Computed values

Crystal & Symmetry & Theory & Absorption of a small sphere in water (400 to 700 nm) [μm²/μm³] & Absorption of a small sphere in water (700 to 1350 nm) [μm²/μm³] \\
\hline
Tl5Mg3Br12 & P-62m & r2SCAN+rVV10 & 1.1 & 4.1 \\